DFT results

According to r2SCAN+rVV10, Ag_2 on TiN(111) whose next N layer is fully replaced by F (most favorable stacked or standing-up configuration) (remark: an idealized termination) has a closest Ag···Ag contact within the cluster of 2.52 angstrom, a distance to the nearest surface F atom of 2.53 angstrom, a Bader net charge on the supported cluster (positive = electron-deficient) of 0.05 e, a net spin magnetization of the cluster by Hirshfeld partitioning of 0.0 Bohr magnetons and a cluster/support interaction energy with the isolated cluster kept at its adsorbed geometry (positive for attraction) of 0.36 eV.

At the DLPNO-CCSD(T)/CBS//B3LYP-D4 plus ωB97M-V/SMD solvation level, NH₂O⁻-induced splitting of Si(OH)F₂-OSiH₃ (SiO₂ model cluster) at its Si–O bond under aqueous conditions (extra explicit waters: 3, etchant: 1 M, mechanism: associative) (remark: this method missed its lab check) shows a ΔG of the reactant complex vs. separated reactants (25 °C) of -43.0 kJ mol⁻¹, a Gibbs energy change at 25 °C on going from the separated reactants to transition state 1 (Si-O formation accompanied by 2 H transfers) of 11.3 kJ mol⁻¹, a free energy of intermediate 1 (adduct) at 25 °C with respect to the separated reactants of -59.7 kJ mol⁻¹, a ΔG of TS2 vs. separated reactants (Si–O formation, 25 °C) of -9.8 kJ mol⁻¹, a ΔG of the second intermediate vs. separated reactants (adduct, 25 °C) of -21.0 kJ mol⁻¹ and a TS3 free energy vs. free reactants (Si-O bond rupture, 25 °C) of 17.5 kJ mol⁻¹.